DFT results

| crystal | system | theory | remark | log10(k_rev/s⁻¹) with zero-point energy correction at 125 °C | log10(k_rev/s⁻¹) with zero-point energy correction at 400 °C |
|---|---|---|---|---|---|
| an O vacancy near the interface of GeO2 on Ge(001) | 0.6 Å into the amorphous GeO2 from interface 1, total charge 0, reaction: among the atoms of Ge-Ge + NH3, a step that breaks N-H and forms Ge-H | r2SCAN + transition-state theory with a kT/h prefactor | one path at one site in one model; a more direct path may be much lower; an end point may not be fully relaxed; not checked against measurements | 9.8 | 11.3 |
| vacant O site near the boundary between HfO2/SiO2 and a Si0.75Ge0.25(001) layer constrained to the in-plane Si lattice constant | 2.6 Å into the amorphous SiO2 from interface 1, the upper (001) face of Si0.75Ge0.25 against SiO2, total charge 0, reaction: among the atoms of Si-Si + HF, a step that breaks F-H and forms Hf-O, O-Hf, Si-H and Si-F | HISS + transition-state theory with a kT/h prefactor | one path at one site in one model; a more direct path may be much lower; not checked against measurements | -47.8 | -22.8 |
| (110) silicon with a SiO2 overlayer | Si dangling bond (backed by three Si, a centre of the Pb family) near the interface, 0.9 Å into the Si from interface 1, total charge 0, reaction: Si• + H2S → Si-SH + H | r2SCAN + transition-state theory with a kT/h prefactor | one path at one site in one model; the bonds that change differ from those named; the released atom ends up bonded, not free; the products have a lower arrangement; not checked against measurements | 7.1 | 9.7 |
| interfacial Si dangling bond (C₃ back-bonds) at nitrided SiO2 on polar 4H-SiC | 0.7 Å into the 4H-SiC from interface 1, the Si face, (0001), of 4H-SiC against nitrided SiO2, total charge 0, reaction: Si-H + HF → Si-F + H2 | r2SCAN + transition-state theory with a kT/h prefactor | one path at one site in one model; the products have a lower arrangement; not checked against measurements | -20.2 | -6.4 |